Computed values

With DFT (PBE), we obtain for ordered In0.25Ga0.375Al0.375N in Pm, No. 6 (+3.38% shear deformation between [001] and [010]) (remark: doubtful: the differences between the cells may be largely numerical noise or rounding) an electron band mass of 0.18 m_0.
Calculations on AuScF4 in Cmmm, No. 65 with PBE+D3(BJ) yield an electron band mass of 0.75 m_0.